Relaxed structures from a DFT study of N on O's site near the interface of amorphous HfO2 on amorphous InGaZn4O7

They can include metastable forms and reference structures, such as a clean host or a free molecule. Learned potentials proposed many of the starting structures, and made any amorphous part.

A periodic cell (Ga11Hf40In11NO156Zn44, net moment 1 μB), relaxed in HSE06:
263
Lattice="11 0 0 0 11 0 0 0 26.5684" pbc="T T T"
O 4.417 8.623 0.073
O 10.958 7.111 0.53
O 2.965 6.487 0.625
In 1.479 2.516 0.849
O 6.806 8.983 0.864
O 9.731 9.499 0.857
Zn 0.17 10.792 1.044
Zn 7.34 7.104 1.08
O 6.176 5.542 1.297
Zn 2.872 8.396 1.339
Zn 5.897 1.804 1.414
O 1.329 4.483 1.458
O 1.88 9.982 1.474
In 8.011 10.525 1.534
O 5.16 10.99 1.484
Zn 4.413 5.999 1.917
O 10.87 1.593 2.009
Zn 3.329 0.08 2.172
Zn 10.176 7.911 2.162
O 7.816 1.442 2.262
Zn 5.577 9.2 2.431
O 2.618 1.877 2.492
O 5.37 3.247 2.575
O 8.88 4.117 2.686
Zn 6.903 4.368 2.697
Ga 9.303 2.36 2.752
O 8.428 7.236 2.761
O 4.293 7.843 2.759
Zn 1.486 5.193 3.209
O 7.069 9.97 3.546
O 3.464 5.487 3.626
O 0.113 6.503 3.621
Zn 0.98 1.866 3.731
In 3.729 3.232 3.746
O 10.276 9.172 3.873
O 3.991 10.565 4.011
In 9.031 5.7 4.115
Zn 5.786 0.213 4.399
O 1.729 3.563 4.445
Ga 3.748 7.184 4.434
Zn 8.215 8.645 4.367
O 9.963 1.866 4.484
O 7.06 4.885 4.616
O 2.234 8.337 4.588
Ga 0.431 7.939 4.741
Zn 10.138 10.92 4.716
O 5 2.084 5.042
O 1.282 0.311 5.108
Ga 2.739 10.039 5.186
Zn 6.342 3.379 5.506
O 8.256 7.193 5.648
O 5.055 7.427 5.673
O 9.981 4.913 5.841
Zn 0.965 4.654 5.941
Zn 9.534 3.023 6.087
Zn 6.506 6.156 6.077
O 8.91 10.477 6.134
O 6.014 10.864 6.381
O 2.179 6.02 6.538
N 10.923 7.947 6.534
Ga 1.178 1.33 6.676
O 7.74 2.436 6.75
Zn 4.655 1.3 6.772
Zn 5.349 9.002 6.784
O 0.417 2.955 6.943
O 5.341 4.54 6.906
O 3.341 9.581 6.888
Ga 7.672 0.527 6.963
In 9.445 6.526 7.323
O 2.844 1.163 7.44
Zn 10.165 9.571 7.372
Zn 3.669 5.249 7.523
O 0.165 0.249 7.765
Zn 1.92 7.495 7.763
O 7.624 5.532 7.996
In 6.572 3.668 8.436
O 6.324 8.341 8.379
O 5.245 2.026 8.501
Ga 2.656 10.436 8.474
Zn 0.651 3.878 8.734
O 7.688 0.27 8.769
O 10.665 5.548 8.757
O 9.353 8.416 8.804
O 3.516 6.87 8.928
O 1.477 9.018 8.855
O 2.611 4.119 8.958
Zn 3.322 2.326 9.223
Ga 0.26 0.912 9.483
Zn 4.635 8.352 9.507
Zn 5.735 0.541 9.624
In 6.744 6.466 9.625
O 4.192 10.243 9.609
O 10.711 2.582 9.839
In 7.689 9.349 9.831
O 2.055 0.725 9.855
O 5.375 4.889 10.05
In 10.899 8.929 10.302
Zn 8.258 1.35 10.447
O 7.374 3.118 10.41
O 10.123 10.871 10.419
In 3.334 5.474 10.498
Ga 10.268 5.91 10.483
O 8.424 6.114 10.897
O 6.068 7.983 10.886
O 4.084 2.074 11.05
O 0.508 7.124 11.076
O 6.896 10.987 11.105
Zn 5.583 3.33 11.377
O 8.92 8.873 11.527
In 3.334 10.966 11.545
Zn 8.417 4.263 11.649
O 10.416 4.551 11.736
Zn 10.765 2.627 11.795
O 1.599 9.795 11.944
O 2.3 4.59 12.104
O 3.711 6.901 12.095
Zn 2.048 7.943 12.167
O 9.078 1.6 12.309
Zn 9.418 10.622 12.266
Zn 2.758 2.658 12.413
Zn 8.296 7.382 12.566
Ga 5.162 7.943 12.6
O 4.714 9.731 12.598
O 1.027 1.826 12.982
Zn 6.37 10.781 12.955
Zn 0.549 5.449 13.094
O 5.144 4.007 13.174
O 6.54 7.022 13.442
O 3.728 0.936 13.462
O 8.175 4.098 13.573
Zn 3.481 5.102 13.641
Zn 1.051 10.854 13.697
O 6.542 1.616 13.793
O 1.389 7.12 13.786
Ga 8.268 2.272 13.879
O 9.554 6.653 13.894
O 10.207 9.973 13.897
Zn 6.484 5.079 13.995
Zn 10.742 8.119 14.344
O 7.169 9.591 14.295
O 2.956 3.192 14.415
O 10.927 4.26 14.648
Zn 4.074 10.261 14.619
Hf 4.808 2.234 14.687
O 4.516 8.203 14.732
O 2.186 9.725 14.903
Hf 1.133 2.683 14.988
O 9.307 1.528 15.196
Hf 9.279 5.254 15.36
O 3.101 5.757 15.449
Hf 2.576 7.714 15.428
Hf 8.743 10.325 15.387
Hf 6.512 7.845 15.537
O 0.974 0.853 15.604
O 7.271 5.893 15.626
O 4.767 0.691 16.026
O 5.107 3.772 16.04
O 8.476 8.343 16.116
O 8.193 3.759 16.242
O 0.646 7.948 16.166
O 7.532 0.467 16.547
O 10.246 9.996 16.635
O 1.825 3.309 16.809
Hf 1.307 10.275 16.871
O 5.389 6.573 17.018
O 5.875 9.105 17.011
Hf 3.383 4.622 17.123
O 9.823 6.025 17.138
Hf 8.727 2.066 17.236
O 2.901 8.767 17.197
Hf 6.597 4.715 17.381
Hf 10.1 8.034 17.472
Hf 5.848 0.071 17.668
O 1.943 0.696 18.08
O 10.248 3.506 18.06
Hf 4.476 7.927 18.187
O 10.157 1.032 18.296
O 7.244 2.869 18.34
O 2.978 6.219 18.308
Hf 0.908 2.3 18.51
O 4.884 4.26 18.496
O 0.326 9.394 18.649
O 7.684 5.816 18.75
O 8.748 8.666 18.915
O 7.505 0.298 19.002
O 4.739 9.876 18.969
O 5.088 1.482 19.206
O 2.324 3.794 19.202
Hf 9.556 5.091 19.188
O 0.311 6.862 19.332
Hf 9.365 10.602 19.566
O 5.637 7.416 19.826
Hf 4.185 3.219 20.083
Hf 1.857 5.674 20.069
Hf 7.21 1.981 20.321
Hf 7.665 7.669 20.278
O 8.655 3.628 20.379
Hf 1.074 8.759 20.368
O 0.636 1.992 20.515
O 2.768 7.565 20.602
O 2.401 10.3 20.566
Hf 4.356 10.964 20.554
O 10.953 4.667 20.72
O 8.989 1.116 20.843
O 8.998 6.397 20.918
O 10.883 10.334 21.049
O 5.895 3.409 21.1
O 3.333 1.657 21.18
O 3.568 4.983 21.178
O 8.355 9.509 21.279
O 6.163 0.509 21.42
Hf 10.02 2.728 21.563
Hf 4.695 7.383 21.658
Hf 1.583 0.705 21.833
O 4.724 9.436 21.885
O 6.72 7.97 22.139
O 10.96 7.986 22.06
O 1.408 5.945 22.299
Hf 10.233 5.885 22.447
O 5.737 5.882 22.635
O 7.845 2.527 22.651
Hf 6.614 10.024 22.691
Hf 9.889 9.859 22.838
O 10.847 1.154 22.937
O 1.74 3.266 22.97
Hf 6.543 4.07 22.954
O 1.643 9.723 23.004
Hf 2.961 4.687 23.126
O 10.304 3.94 23.185
O 3.562 7.279 23.345
O 8.277 5.487 23.411
Hf 1.532 7.711 23.459
O 8.289 10.882 23.545
O 4.624 3.489 23.622
O 2.356 1 23.776
O 8.838 8.27 23.776
Hf 7.121 7.073 24.079
O 5.734 0.601 24.221
Hf 0.547 2.466 24.484
O 10.961 6.716 24.463
O 6.074 8.894 24.47
Hf 7.761 1.509 24.624
O 10.791 9.66 24.723
Hf 4.061 1.89 24.841
O 2.462 5.68 24.845
O 7.187 3.578 24.944
Zn 9.146 4.138 24.877
Hf 1.847 10.435 24.99
O 9.546 2.103 25.086
O 5.608 6.12 25.238
O 2.152 8.413 25.275
Hf 3.92 7.16 25.436
O 2.401 2.902 25.597
Hf 9.855 8.094 25.629
O 3.673 0.027 25.73
O 10.992 4.105 25.732
O 8.201 6.986 25.891
O 0.822 0.882 26.04
Hf 5.576 10.197 26.02
Zn 5.92 4.4 26.239
O 7.297 0.394 26.287
O 5.116 2.606 26.359
Hf 1.099 5.637 26.387

A periodic cell (Ga11Hf40In11NO156Zn44, charge -1), relaxed in HSE06:
263
Lattice="11 0 0 0 11 0 0 0 26.5684" pbc="T T T"
O 4.389 8.581 0.104
O 10.948 7.086 0.534
O 2.944 6.443 0.632
In 1.48 2.485 0.838
O 6.765 8.926 0.907
O 9.714 9.462 0.874
Zn 0.147 10.762 1.043
Zn 7.351 7.063 1.096
O 6.172 5.508 1.294
Zn 5.912 1.742 1.414
O 1.274 4.443 1.439
O 1.882 9.946 1.371
Zn 2.872 8.335 1.453
O 5.164 10.933 1.497
In 7.981 10.456 1.574
O 10.872 1.547 2.003
Zn 4.434 6.006 1.959
Zn 3.321 0.026 2.145
Zn 10.206 7.88 2.206
O 7.831 1.387 2.257
O 2.634 1.827 2.442
Zn 5.528 9.102 2.509
O 5.408 3.174 2.568
O 8.895 4.08 2.658
Zn 6.914 4.324 2.683
Ga 9.306 2.322 2.75
O 8.437 7.202 2.75
O 4.219 7.769 2.86
Zn 1.468 5.153 3.185
O 3.462 5.361 3.542
O 0.114 6.492 3.635
O 7.032 9.921 3.568
Zn 0.987 1.797 3.707
In 3.736 3.182 3.706
O 10.247 9.132 3.912
O 3.955 10.562 4.009
In 9.046 5.665 4.099
Zn 5.752 0.172 4.424
O 1.716 3.484 4.379
Zn 8.214 8.62 4.382
O 9.951 1.837 4.48
O 2.175 8.329 4.515
O 7.082 4.85 4.588
Ga 3.548 6.959 4.635
Zn 10.129 10.896 4.716
Ga 0.392 7.9 4.854
O 5.004 2.069 5.039
O 1.268 0.286 5.093
Ga 2.707 9.978 5.165
Zn 6.352 3.362 5.494
O 8.248 7.149 5.625
O 5.016 7.383 5.676
O 10.045 4.896 5.813
Zn 1.047 4.638 5.856
Zn 6.513 6.16 6.024
Zn 9.562 3.018 6.073
O 2.448 5.98 6.081
O 8.883 10.459 6.124
O 5.976 10.839 6.406
Ga 1.19 1.309 6.658
O 7.757 2.426 6.736
N 0.119 7.895 6.679
Zn 4.667 1.321 6.782
Zn 5.254 8.945 6.813
O 0.465 2.958 6.913
O 5.388 4.548 6.886
O 3.24 9.526 6.907
Ga 7.652 0.513 6.951
In 9.523 6.558 7.267
Zn 10.171 9.508 7.283
O 2.858 1.149 7.426
Zn 3.718 5.365 7.421
Zn 1.849 7.705 7.637
O 0.169 0.238 7.751
O 7.681 5.55 7.998
In 6.609 3.713 8.416
O 6.205 8.347 8.419
O 5.24 2.09 8.506
Ga 2.662 10.49 8.516
Zn 0.632 3.883 8.698
O 3.407 6.91 8.721
O 7.654 0.302 8.762
O 10.657 5.54 8.758
O 9.261 8.459 8.784
O 2.59 4.183 8.906
O 1.551 9.127 9.089
Zn 3.322 2.406 9.205
Ga 0.271 0.934 9.458
Zn 5.739 0.591 9.608
In 6.771 6.541 9.572
Zn 4.512 8.332 9.637
O 4.207 10.297 9.642
O 10.668 2.599 9.809
In 7.633 9.405 9.848
O 2.068 0.861 9.857
O 5.358 5.001 10.04
In 10.79 8.956 10.208
Zn 8.283 1.398 10.426
O 7.368 3.171 10.41
In 3.294 5.586 10.387
O 10.103 10.939 10.406
Ga 10.264 5.941 10.465
O 8.428 6.141 10.894
O 6.217 8.068 10.917
O 6.902 0.08 11.112
O 4.066 2.193 11.06
O 0.439 7.2 11.088
Zn 5.563 3.442 11.345
In 3.354 0.07 11.546
O 3.716 7.373 11.546
O 8.932 8.943 11.53
Zn 8.44 4.3 11.636
O 10.464 4.595 11.731
Zn 10.765 2.662 11.759
Zn 1.994 8.114 12.049
O 2.431 4.779 12.148
O 1.626 9.995 12.056
O 9.092 1.653 12.314
Zn 9.474 10.676 12.261
Zn 2.753 2.77 12.407
Zn 8.268 7.432 12.515
Ga 5.167 8.045 12.54
O 4.754 9.842 12.632
O 1.034 1.96 12.993
Zn 0.61 5.528 13.047
Zn 6.422 10.849 12.957
O 5.162 4.042 13.199
O 6.499 7.054 13.411
O 3.741 1.023 13.473
O 8.206 4.149 13.568
O 1.458 7.218 13.701
Zn 1.075 10.937 13.734
O 6.574 1.657 13.841
Zn 3.507 5.034 13.798
Ga 8.293 2.322 13.88
O 9.533 6.722 13.881
O 10.215 10.029 13.912
Zn 6.512 5.128 13.966
Zn 10.759 8.164 14.275
O 7.171 9.614 14.299
O 2.947 3.222 14.448
O 10.96 4.359 14.644
Zn 4.086 10.312 14.586
Hf 4.824 2.259 14.7
O 4.494 8.185 14.655
Hf 1.109 2.742 15.003
O 2.222 9.797 14.961
O 9.328 1.584 15.204
Hf 9.285 5.311 15.334
Hf 2.569 7.762 15.395
Hf 8.748 10.348 15.389
O 3.058 5.796 15.515
Hf 6.506 7.876 15.502
O 0.963 0.901 15.611
O 7.268 5.934 15.608
O 4.782 0.719 16.031
O 5.081 3.813 16.058
O 0.625 7.967 16.108
O 8.464 8.378 16.123
O 8.199 3.808 16.242
O 7.55 0.49 16.559
O 10.247 10.025 16.643
O 1.815 3.339 16.831
Hf 1.309 10.301 16.874
O 5.386 6.583 17.013
O 5.842 9.125 16.971
O 9.817 6.051 17.134
Hf 8.743 2.107 17.225
Hf 3.372 4.646 17.183
O 2.884 8.746 17.205
Hf 6.594 4.735 17.371
Hf 10.1 8.055 17.452
Hf 5.854 0.082 17.669
O 1.946 0.715 18.086
O 10.25 3.526 18.055
Hf 4.475 7.931 18.179
O 10.146 1.048 18.308
O 7.235 2.859 18.322
O 3 6.234 18.386
Hf 0.9 2.311 18.522
O 4.893 4.265 18.521
O 0.341 9.383 18.637
O 7.678 5.817 18.749
O 8.757 8.654 18.919
O 7.484 0.268 19.019
O 4.738 9.879 18.961
O 5.087 1.48 19.212
O 2.326 3.799 19.215
Hf 9.555 5.108 19.192
O 0.307 6.846 19.343
Hf 9.352 10.6 19.568
O 5.626 7.427 19.834
Hf 4.186 3.215 20.099
Hf 1.838 5.664 20.118
Hf 7.202 1.973 20.314
Hf 7.659 7.676 20.293
O 8.65 3.618 20.365
Hf 1.059 8.753 20.374
O 0.629 1.985 20.519
O 2.393 10.293 20.576
Hf 4.352 10.953 20.559
O 10.939 4.658 20.724
O 2.724 7.552 20.694
O 8.976 1.109 20.842
O 8.979 6.388 20.932
O 10.869 10.32 21.048
O 5.896 3.395 21.109
O 3.331 1.646 21.184
O 3.563 4.961 21.209
O 8.35 9.498 21.281
O 6.154 0.501 21.425
Hf 10.006 2.722 21.566
Hf 4.693 7.362 21.677
Hf 1.576 0.699 21.847
O 4.712 9.425 21.891
O 10.955 7.957 22.055
O 6.71 7.968 22.154
O 1.393 5.893 22.321
Hf 10.209 5.878 22.476
O 5.758 5.865 22.627
O 7.849 2.517 22.656
Hf 6.598 10.022 22.71
O 10.833 1.133 22.937
O 1.722 3.201 22.949
Hf 9.895 9.835 22.854
Hf 6.54 4.047 22.972
O 1.597 9.702 23.014
Hf 2.936 4.629 23.147
O 10.293 3.924 23.185
O 8.274 5.465 23.434
O 3.575 7.25 23.365
Hf 1.548 7.681 23.439
O 8.289 10.863 23.549
O 4.618 3.457 23.623
O 2.357 0.951 23.786
O 8.845 8.241 23.774
Hf 7.109 7.059 24.091
O 5.736 0.571 24.214
Hf 0.532 2.432 24.49
O 10.962 6.706 24.459
O 6.076 8.873 24.488
Hf 7.749 1.472 24.649
Hf 4.063 1.848 24.842
O 2.452 5.641 24.846
O 10.768 9.659 24.754
Zn 9.136 4.108 24.884
O 7.181 3.547 24.957
Hf 1.839 10.396 25.021
O 9.535 2.073 25.096
O 5.596 6.089 25.235
O 2.142 8.373 25.258
Hf 3.899 7.12 25.468
O 2.401 2.878 25.576
Hf 9.852 8.076 25.646
O 10.985 4.083 25.709
O 3.677 10.994 25.736
O 8.191 6.977 25.894
O 0.813 0.867 26.036
Hf 5.563 10.144 26.062
O 7.293 0.337 26.297
Zn 5.904 4.366 26.254
O 5.121 2.558 26.354
Hf 1.087 5.616 26.389

A periodic cell (Ga11Hf40In11NO156Zn44, charge -1), relaxed in HSE06:
263
Lattice="11 0 0 0 11 0 0 0 26.5684" pbc="T T T"
O 4.487 8.569 0.118
O 2.986 6.469 0.622
O 10.99 7.091 0.574
O 9.767 9.479 0.605
In 1.457 2.497 0.831
O 6.893 8.966 0.917
Zn 0.172 10.745 1.005
Zn 7.4 7.063 1.076
O 6.212 5.502 1.279
Zn 2.884 8.355 1.335
Zn 6.013 1.697 1.419
O 1.343 4.463 1.456
O 1.865 9.916 1.481
O 5.12 10.941 1.484
In 8.181 10.385 1.731
Zn 4.445 5.945 1.868
O 10.873 1.559 1.976
Zn 3.304 0.02 2.183
O 7.864 1.353 2.295
Zn 10.272 7.948 2.25
O 2.618 1.823 2.434
Zn 5.569 9.172 2.394
O 5.436 3.15 2.571
O 8.897 4.109 2.636
Ga 9.313 2.352 2.723
Zn 6.922 4.329 2.687
O 8.498 7.177 2.733
O 4.343 7.777 2.749
Zn 1.493 5.117 3.221
O 9.677 9.624 3.304
O 3.507 5.394 3.541
O 6.871 9.913 3.646
Zn 0.981 1.743 3.696
In 3.741 3.154 3.675
O 0.167 6.49 3.733
In 9.066 5.675 4.1
O 3.833 10.567 4.074
Zn 8.156 8.618 4.294
O 1.733 3.428 4.385
Ga 3.769 7.1 4.367
Zn 5.639 0.15 4.472
O 9.943 1.93 4.467
O 7.081 4.869 4.598
O 2.265 8.237 4.55
Zn 9.938 10.976 4.601
O 4.958 2.058 5.05
O 1.136 0.218 5.097
Ga 2.588 9.947 5.21
Ga 0.909 7.204 5.291
Zn 6.284 3.385 5.471
O 8.245 7.2 5.609
O 9.979 4.882 5.845
O 4.882 7.265 5.827
Zn 0.956 4.358 5.929
O 2.112 5.892 6.031
Zn 9.421 3.011 6.07
Zn 6.57 6.151 6.071
O 8.86 10.543 6.141
O 5.877 10.832 6.464
Ga 1.079 1.217 6.673
O 7.64 2.433 6.734
Zn 4.569 1.345 6.796
O 5.278 4.576 6.833
N 0.103 7.881 6.794
Zn 5.133 8.979 6.892
Ga 7.559 0.522 6.962
O 0.295 2.83 6.983
O 3.127 9.526 6.964
Zn 3.804 5.811 7.085
Zn 10.085 9.496 7.225
In 9.449 6.559 7.298
O 2.762 1.157 7.428
O 0.204 0.097 7.832
Zn 1.704 7.77 7.938
O 7.549 5.6 7.96
In 6.448 3.76 8.419
O 5.135 2.114 8.518
O 6.093 8.344 8.458
Ga 2.583 10.528 8.566
O 3.331 6.912 8.675
O 7.589 0.315 8.769
Zn 0.443 3.808 8.783
O 10.489 5.477 8.781
O 9.164 8.459 8.763
O 2.323 4.101 9.128
Zn 3.23 2.426 9.239
O 1.557 9.15 9.31
Ga 0.199 0.89 9.505
In 6.706 6.554 9.611
Zn 5.687 0.65 9.652
Zn 4.435 8.362 9.714
O 4.155 10.338 9.66
O 10.418 2.496 9.835
O 1.991 0.896 9.9
In 7.554 9.431 9.868
O 5.283 5.004 10.019
In 10.669 8.917 10.219
In 3.204 5.559 10.337
Zn 8.291 1.447 10.385
O 7.294 3.191 10.397
O 10.032 10.888 10.433
Ga 10.192 5.913 10.497
O 8.359 6.116 10.916
O 6.189 8.077 10.958
O 6.882 0.111 11.122
O 4.04 2.18 11.084
O 0.397 7.171 11.055
Zn 5.521 3.447 11.358
O 3.675 7.395 11.476
O 8.867 8.914 11.538
In 3.315 0.085 11.582
Zn 8.383 4.27 11.651
O 10.429 4.567 11.742
Zn 10.705 2.634 11.79
Zn 1.948 8.135 12.014
O 1.61 10.015 12.116
O 2.42 4.809 12.183
O 9.039 1.641 12.334
Zn 9.386 10.663 12.278
Zn 2.721 2.802 12.406
Zn 8.201 7.415 12.54
Ga 5.106 8.035 12.572
O 4.727 9.842 12.634
O 1.015 1.979 12.995
Zn 0.62 5.508 13.041
Zn 6.392 10.846 12.963
O 5.146 4.034 13.206
O 6.443 7.024 13.427
O 3.721 1.016 13.505
O 8.186 4.136 13.585
O 1.441 7.23 13.679
Zn 3.506 5.037 13.815
Zn 1.037 10.937 13.765
O 6.552 1.644 13.866
Ga 8.268 2.312 13.909
O 9.497 6.718 13.882
O 10.18 10.017 13.907
Zn 6.491 5.101 14.006
Zn 10.736 8.153 14.257
O 7.155 9.596 14.29
O 2.936 3.225 14.456
O 10.957 4.367 14.646
O 4.46 8.171 14.629
Zn 4.06 10.31 14.599
Hf 4.806 2.25 14.714
Hf 1.1 2.746 15.011
O 2.205 9.795 14.993
O 9.324 1.576 15.216
Hf 9.28 5.307 15.341
Hf 2.536 7.756 15.398
Hf 8.727 10.333 15.391
O 3.049 5.798 15.524
Hf 6.484 7.861 15.507
O 0.948 0.901 15.611
O 7.267 5.926 15.625
O 4.764 0.723 16.056
O 5.089 3.821 16.055
O 0.597 7.941 16.094
O 8.44 8.371 16.131
O 8.206 3.798 16.251
O 7.538 0.49 16.549
O 10.236 10.016 16.637
O 1.815 3.34 16.836
O 5.807 9.127 16.945
Hf 1.3 10.307 16.887
O 5.387 6.585 17.018
O 9.813 6.044 17.145
Hf 8.748 2.093 17.236
Hf 3.382 4.635 17.182
O 2.862 8.731 17.219
Hf 6.606 4.728 17.387
Hf 10.084 8.05 17.446
Hf 5.856 0.078 17.668
O 1.958 0.723 18.074
O 10.261 3.519 18.059
Hf 4.463 7.922 18.19
O 10.168 1.041 18.304
O 7.25 2.863 18.334
O 3.01 6.218 18.375
Hf 0.913 2.315 18.53
O 4.907 4.253 18.521
O 0.322 9.383 18.639
O 7.691 5.809 18.77
O 8.752 8.649 18.915
O 7.519 0.276 19.004
O 4.772 9.862 18.969
O 5.111 1.468 19.215
O 2.35 3.79 19.222
Hf 9.571 5.095 19.205
O 0.347 6.851 19.358
Hf 9.382 10.586 19.559
O 5.65 7.414 19.825
Hf 4.213 3.209 20.107
Hf 1.873 5.661 20.119
Hf 7.231 1.958 20.321
Hf 7.677 7.655 20.292
O 8.68 3.603 20.368
Hf 1.096 8.738 20.359
O 0.651 1.983 20.526
O 2.419 10.294 20.507
O 2.786 7.558 20.634
Hf 4.38 10.941 20.559
O 10.968 4.655 20.735
O 9.008 1.085 20.846
O 9.019 6.386 20.934
O 10.909 10.31 21.046
O 5.925 3.378 21.116
O 3.356 1.635 21.18
O 3.612 4.979 21.191
O 8.374 9.486 21.275
O 6.185 0.492 21.432
Hf 10.023 2.702 21.585
Hf 4.722 7.355 21.664
Hf 1.61 0.67 21.821
O 4.739 9.42 21.894
O 10.992 7.97 22.058
O 6.732 7.962 22.152
O 1.441 5.93 22.314
Hf 10.265 5.866 22.471
O 7.905 2.508 22.65
O 5.787 5.847 22.618
Hf 6.611 10.02 22.731
Hf 9.885 9.814 22.815
O 10.886 1.129 22.931
O 1.795 3.277 22.989
Hf 6.596 4.032 22.972
O 1.793 9.698 22.953
O 10.347 3.916 23.196
Hf 3.026 4.687 23.153
O 3.59 7.218 23.347
O 8.312 5.446 23.417
Hf 1.557 7.714 23.462
O 4.673 3.455 23.639
O 8.318 10.843 23.576
O 2.389 0.996 23.76
O 8.862 8.227 23.766
Hf 7.151 7.038 24.077
O 5.802 0.549 24.229
Hf 0.609 2.43 24.472
O 0.015 6.662 24.477
O 6.093 8.847 24.5
O 10.916 9.525 24.598
Hf 7.803 1.452 24.7
Hf 4.107 1.857 24.862
Zn 9.199 4.087 24.89
O 2.522 5.635 24.88
O 7.245 3.531 24.959
Hf 1.911 10.408 24.955
O 9.601 2.061 25.087
O 5.638 6.062 25.221
O 2.231 8.39 25.27
Hf 3.968 7.137 25.44
O 2.456 2.845 25.614
Hf 9.885 8.067 25.64
O 0.052 4.052 25.746
O 3.732 10.97 25.695
O 8.233 6.936 25.878
O 0.861 0.825 26.001
Hf 5.649 10.162 26.077
Zn 5.965 4.347 26.242
O 7.34 0.372 26.365
O 5.191 2.54 26.362
Hf 1.124 5.627 26.392
